| formula | symmetry | method | B$_0$ [GPa] |
|---|---|---|---|
| RuNiSi2 | P4/mmm | PET-OMat-S (machine-learned potential) | 208 |
| cubic ordered NaI$_{0.25}$Cl$_{0.75}$ | #221 | PBEsol | 22 |